DFT results

We ran optB88-vdW on monoclinic GaInCs₂Se₄ in C2 and found that its CsGaSe₂–CsInSe₂ mixing energy (C2/c endmembers as reference) is 4.839 meV per atom.